First-principles data

DFT-PBEsol run on ordered CdS₀.₅Se₀.₅ [P3m1, No. 156], (0001) in-plane biaxial strain of +1.5% finished: cell volume per atom = 26.9 Å^3/atom
DFT-PBE run on MoIrO6 [P4/mmm], at 5 GPa finished: cell volume per atom = 13.4 Å^3/atom
PET-MAD-S 1.6 (machine-learned potential) run on CdSiAs₂ [R3m, No. 160], (0001) in-plane biaxial strain of -2.4% finished: cell volume per atom = 24.2 Å^3/atom
optB88-vdW run on In2AlN3 [P63mc] finished: cell volume per atom = 14.1 Å^3/atom
DFT-PBEsol run on ZrMoTi2Si4 [Pmmm] finished: cell volume per atom = 15.0 Å^3/atom
PET-OMAD-S+D3(BJ) (machine-learned potential) run on ordered SnS₁.₅Se₀.₅ [P2/m, No. 10] finished: cell volume per atom = 21.7 Å^3/atom
MEAM (force field) run on Fe₃Mn [R3̄m, No. 166], (112̄0) in-plane biaxial strain of -0.5% finished: cell volume per atom = 11.8 Å^3/atom
PET-MAD-S 1.6 (machine-learned potential) run on SnZrSr₂O₆ [I4/m, No. 87] finished: cell volume per atom = 13.6 Å^3/atom
DFT-PBEsol run on GeSi₂N₄ [P2₁/m, No. 11], (001) in-plane biaxial strain of -2.4% finished: cell volume per atom = 10.9 Å^3/atom
DFT-PBE run on K₂SeO [P6̄m2, No. 187] finished: cell volume per atom = 27.5 Å^3/atom
SevenNet-l3i5 (machine-learned potential) run on CoRu₇ [Pmmm, No. 47], (001) in-plane biaxial strain of +0.8% finished: cell volume per atom = 13.8 Å^3/atom
DFT-PBEsol run on CoK₂Se₂ [Ibam, No. 72], AFM stacking of FM (110) layers finished: cell volume per atom = 27.3 Å^3/atom